At the r²SCAN level, a complex of Ge at the Si position and an O self-interstitial in low quartz (silicon(IV) oxide) (charge state -2) (remark: such values missed their lab check) shows an initial-state O 1s binding-energy shift from the perfect crystal (one atom 3.0 Å from the defect's centre, the higher in value of 2 sorts there) of -1.69 eV, an initial-state O 1s binding-energy shift from the perfect crystal (one atom 3.2 Å from the defect's centre, the lower in value of 2 sorts there) of -2.36 eV, an initial-state O 1s binding-energy shift from the perfect crystal (one atom 3.2 Å from the defect's centre, the higher in value of 2 sorts there) of -1.70 eV, an initial-state O 1s binding-energy shift from the perfect crystal (one atom 3.3 Å from the defect's centre) of -1.59 eV, an initial-state O 1s binding-energy shift from the perfect crystal (one atom 4.0 Å from the defect's centre, the lower in value of 2 sorts there) of -2.62 eV and an initial-state O 1s binding-energy shift from the perfect crystal (one atom 4.0 Å from the defect's centre, the higher in value of 2 sorts there) of -1.94 eV.
At the r²SCAN level, a complex of an O self-interstitial and an O self-interstitial in indium gallium zinc oxide [P2/m, monoclinic] (defect of net charge -2 at the O position 1.89–1.90 Å from 2 Ga atoms and 1.99–2.34 Å from 2 Zn atoms, row-wise Ga/Zn order) (remark: such values missed their lab check) shows an initial-state O 1s binding-energy shift from the perfect crystal (one atom 3.0 Å from the defect's centre, the lower in value of 2 sorts there) of -0.89 eV, an initial-state O 1s binding-energy shift from the perfect crystal (one atom 3.0 Å from the defect's centre, the higher in value of 2 sorts there) of -0.59 eV, an initial-state O 1s binding-energy shift from the perfect crystal (one atom 3.1 Å from the defect's centre) of -1.25 eV, an initial-state O 1s binding-energy shift from the perfect crystal (one atom 3.2 Å from the defect's centre) of -1.27 eV, an initial-state O 1s binding-energy shift from the perfect crystal (one atom 3.7 Å from the defect's centre) of -1.04 eV and an initial-state O 1s binding-energy shift from the perfect crystal (one atom 3.9 Å from the defect's centre) of -0.78 eV.
At the r²SCAN level, C on O's site in rutile SnO2 [P42/mnm] (charge +4) (remark: such values missed their lab check; metastable, as the same atoms form a lower defect; a lower, rearranged state exists) shows an initial-state O 1s binding-energy shift from the perfect crystal (one atom 2.9 Å from the defect's centre) of 1.98 eV, an initial-state O 1s binding-energy shift from the perfect crystal (one atom 3.3 Å from the defect's centre) of 1.48 eV, an initial-state O 1s binding-energy shift from the perfect crystal (one atom 3.5 Å from the defect's centre) of 1.53 eV, an initial-state O 1s binding-energy shift from the perfect crystal (one atom 3.7 Å from the defect's centre) of 1.35 eV and an initial-state O 1s binding-energy shift from the perfect crystal (one atom 4.2 Å from the defect's centre) of 1.74 eV.
According to r²SCAN, Ga at the Zn position in zincite (zinc monoxide) (charge state +1) (remark: such values missed their lab check) has an initial-state O 1s binding-energy shift from the perfect crystal (mean over 4 atoms 1.9 Å from the defect's centre) of 1.00 eV and an initial-state O 1s binding-energy shift from the perfect crystal (one atom 3.2 Å from the defect's centre) of 0.45 eV.
At the r²SCAN level, As at the O position in monoclinic zirconium(IV) oxide (+1 charge state, on the oxygen site with 3 zirconium neighbors between 2.05 and 2.16 Å) (remark: such values missed their lab check) shows an initial-state O 1s binding-energy shift from the perfect crystal (one atom 2.9 Å from the defect's centre, the higher in value of 2 sorts there) of 0.16 eV, an initial-state O 1s binding-energy shift from the perfect crystal (one atom 3.3 Å from the defect's centre) of 0.28 eV, an initial-state O 1s binding-energy shift from the perfect crystal (one atom 3.4 Å from the defect's centre) of 0.23 eV, an initial-state O 1s binding-energy shift from the perfect crystal (one atom 3.5 Å from the defect's centre, the lower in value of 2 sorts there) of 0.01 eV, an initial-state O 1s binding-energy shift from the perfect crystal (one atom 3.5 Å from the defect's centre, the higher in value of 2 sorts there) of 0.41 eV and an initial-state O 1s binding-energy shift from the perfect crystal (one atom 4.4 Å from the defect's centre) of 0.41 eV.
At the r²SCAN level, Au at the Al position in alpha-aluminum(III) oxide (charge state -2) (remark: such values missed their lab check) shows an initial-state O 1s binding-energy shift from the perfect crystal (mean over 3 atoms 2.1 Å from the defect's centre) of -1.18 eV, an initial-state O 1s binding-energy shift from the perfect crystal (mean over 3 atoms 2.7 Å from the defect's centre) of -1.72 eV, an initial-state O 1s binding-energy shift from the perfect crystal (mean over 3 atoms 2.9 Å from the defect's centre) of -0.57 eV and an initial-state O 1s binding-energy shift from the perfect crystal (one atom 4.2 Å from the defect's centre) of -1.11 eV.
At the r²SCAN level, Mg on Hf's site next to a vacancy of O in HfZrO4 [Pc] (polar orthorhombic phase, Hf and Zr in alternate (001) planes, charge 0, on the O site with 2 Hf at 2.04 to 2.13 Å and 1 Zr at 2.17 Å) (remark: such values missed their lab check) shows an initial-state O 1s binding-energy shift from the perfect crystal (one atom 2.0 Å from the defect's centre) of -0.11 eV, an initial-state O 1s binding-energy shift from the perfect crystal (one atom 2.4 Å from the defect's centre, the lower in value of 2 sorts there) of -0.39 eV, an initial-state O 1s binding-energy shift from the perfect crystal (one atom 2.4 Å from the defect's centre, the higher in value of 2 sorts there) of -0.30 eV, an initial-state O 1s binding-energy shift from the perfect crystal (one atom 2.5 Å from the defect's centre) of -0.44 eV, an initial-state O 1s binding-energy shift from the perfect crystal (one atom 2.8 Å from the defect's centre, the lower in value of 2 sorts there) of -0.51 eV and an initial-state O 1s binding-energy shift from the perfect crystal (one atom 2.8 Å from the defect's centre, the higher in value of 2 sorts there) of 0.18 eV.
According to r²SCAN, a complex of Al at the Hf position and interstitial H in monoclinic hafnium(IV) oxide [P2$_{1}$/c, monoclinic] (charge state -2) (remark: such values missed their lab check) has an initial-state O 1s binding-energy shift from the perfect crystal (one atom 2.9 Å from the defect's centre) of -0.62 eV, an initial-state O 1s binding-energy shift from the perfect crystal (one atom 3.5 Å from the defect's centre) of -0.66 eV, an initial-state O 1s binding-energy shift from the perfect crystal (one atom 3.7 Å from the defect's centre, the 3rd highest in value of 3 sorts there) of -0.57 eV, an initial-state O 1s binding-energy shift from the perfect crystal (one atom 3.7 Å from the defect's centre, the 2nd highest in value of 3 sorts there) of -0.38 eV, an initial-state O 1s binding-energy shift from the perfect crystal (one atom 3.7 Å from the defect's centre, the highest in value of 3 sorts there) of -0.30 eV and an initial-state O 1s binding-energy shift from the perfect crystal (one atom 4.1 Å from the defect's centre) of -0.50 eV.
At the r²SCAN level, Hg at the In position in bixbyite diindium trioxide (-1 charge state, on the indium site with 6 oxygen neighbors between 2.13 and 2.23 Å) (remark: such values missed their lab check) shows an initial-state O 1s binding-energy shift from the perfect crystal (mean over 2 atoms 2.2 Å from the defect's centre) of -0.46 eV, an initial-state O 1s binding-energy shift from the perfect crystal (mean over 2 atoms 2.4 Å from the defect's centre, the lower in value of 2 sorts there) of -0.60 eV and an initial-state O 1s binding-energy shift from the perfect crystal (mean over 2 atoms 2.4 Å from the defect's centre, the higher in value of 2 sorts there) of -0.51 eV.
According to r²SCAN, S at the O position in β-gallium sesquioxide [C2/m, monoclinic] (0 charge state, on the oxygen site with 3 gallium neighbors between 1.84 and 1.94 Å) (remark: such values missed their lab check) has an initial-state O 1s binding-energy shift from the perfect crystal (mean over 4 atoms 2.8 Å from the defect's centre) of -0.14 eV, an initial-state O 1s binding-energy shift from the perfect crystal (one atom 2.9 Å from the defect's centre) of 0.01 eV, an initial-state O 1s binding-energy shift from the perfect crystal (mean over 2 atoms 3.1 Å from the defect's centre, the lower in value of 2 sorts there) of -0.02 eV, an initial-state O 1s binding-energy shift from the perfect crystal (one atom 3.1 Å from the defect's centre, the higher in value of 2 sorts there) of 0.05 eV and an initial-state O 1s binding-energy shift from the perfect crystal (mean over 2 atoms 3.2 Å from the defect's centre) of 0.14 eV.
According to r²SCAN, a complex of F at the O position and a missing O atom in zircon-type hafnium(IV) silicate (charge state +1) (remark: such values missed their lab check) has an initial-state O 1s binding-energy shift from the perfect crystal (one atom 3.3 Å from the defect's centre) of 0.33 eV, an initial-state O 1s binding-energy shift from the perfect crystal (one atom 3.6 Å from the defect's centre) of 0.54 eV, an initial-state O 1s binding-energy shift from the perfect crystal (one atom 3.7 Å from the defect's centre, the lower in value of 2 sorts there) of 0.32 eV, an initial-state O 1s binding-energy shift from the perfect crystal (one atom 3.7 Å from the defect's centre, the higher in value of 2 sorts there) of 0.39 eV and an initial-state O 1s binding-energy shift from the perfect crystal (one atom 5.0 Å from the defect's centre) of 0.49 eV.